Simulation summary

Formula & Case & Functional & Remark & Result \\
\hline
m-phase HfO$_2$(001) on an amorphous SiO$_2$ layer & interstitial H (charge -1; 4.7 Å into the amorphous SiO2 from the interface; nearest its centre are H at 0.0 Å, Si at 1.5 Å and O at 2.2 Å) in a stack & PBEsol on HSE06 geometries & atoms' shifts narrowly missed their lab check; one small model of the interface & initial-state O 1s BE shift due to the defect for the atom with the higher of 2 distinct values 2.8 Å from its center -1.42 eV; initial-state Si 2p binding energy shift due to the defect, for a single atom 2.8 Å from the defect centre -0.41 eV; initial-state O 1s binding energy shift due to the defect, for a single atom 2.9 Å from the defect centre -0.72 eV; initial-state Si 2p binding energy shift due to the defect, for a single atom 2.9 Å from the defect centre -1.38 eV; initial-state O 1s binding energy shift due to the defect, for a single atom 3.1 Å from the defect centre -0.35 eV; initial-state O 1s binding energy shift due to the defect, for a single atom 3.3 Å from the defect centre -0.36 eV \\
HfO$_2$-on-SiO$_2$ dielectric stack on the (001) surface of silicon & O vacancy (charge +1; spin moment 1 μB; 2.7 Å into the amorphous HfO2 from the SiO2/HfO2 interface nearest the channel's upper face; nearest its centre are Hf at 2.1 Å, Hf at 2.2 Å and O at 2.2 Å) in a stack & PBEsol on HSE06 geometries & atoms' shifts narrowly missed their lab check; one small model of the interface & initial-state O 1s binding energy shift due to the defect, for a single atom 2.7 Å from the defect centre 0.33 eV; initial-state O 1s binding energy shift due to the defect, for a single atom 2.9 Å from the defect centre 0.35 eV; initial-state O 1s binding energy shift due to the defect, for a single atom 3.0 Å from the defect centre 0.18 eV; initial-state O 1s binding energy shift due to the defect, for a single atom 3.1 Å from the defect centre 0.23 eV; initial-state O 1s binding energy shift due to the defect, for a single atom 3.2 Å from the defect centre 0.21 eV; initial-state Si 2p binding energy shift due to the defect, for a single atom 3.3 Å from the defect centre 0.45 eV \\
a-HfO$_2$ on a-InGaZnO$_4$ & interstitial H (charge +1; 1.0 Å into the amorphous InGaZnO4 from the interface; nearest its centre are H at 0.0 Å, O at 1.0 Å and O at 2.0 Å) in a stack & PBEsol on HSE06 geometries & atoms' shifts narrowly missed their lab check; one small model of the interface & initial-state O 1s binding energy shift due to the defect, for a single atom 2.7 Å from the defect centre 0.07 eV; initial-state Zn 2p binding energy shift due to the defect, for a single atom 2.7 Å from the defect centre 0.20 eV; initial-state Hf 4f binding energy shift due to the defect, for a single atom 2.8 Å from the defect centre 0.31 eV; initial-state Hf 4f binding energy shift due to the defect, for a single atom 2.9 Å from the defect centre 0.31 eV; initial-state O 1s binding energy shift due to the defect, for a single atom 2.9 Å from the defect centre 0.17 eV; defect-induced O 1s core-level binding energy shift (initial-state approximation, mean of 2 atoms at 3.0 Å from the defect centre) 0.13 eV \\
TiN(001)/a-Ta$_2$O$_5$/TiN(001) (+5.2 O/nm²) & N on O's site (2.0 Å into the amorphous Ta2O5 from the electrode's outer plane; nearest its centre are N at 0.0 Å, Ti at 1.8 Å and Ta at 1.9 Å) in a stack & PBEsol on r²SCAN geometries & atoms' shifts narrowly missed their lab check; one small model of the interface & initial-state O 1s binding energy shift due to the defect, for a single atom 3.0 Å from the defect centre -0.06 eV; initial-state N 1s binding energy shift due to the defect, for a single atom 3.1 Å from the defect centre -0.13 eV; initial-state O 1s binding energy shift due to the defect, for a single atom 3.1 Å from the defect centre -0.04 eV; initial-state Ti 2p binding energy shift due to the defect, for a single atom 3.2 Å from the defect centre -0.01 eV; initial-state O 1s binding energy shift due to the defect, for a single atom 3.2 Å from the defect centre -0.16 eV; initial-state N 1s binding energy shift due to the defect, for a single atom 3.3 Å from the defect centre -0.11 eV \\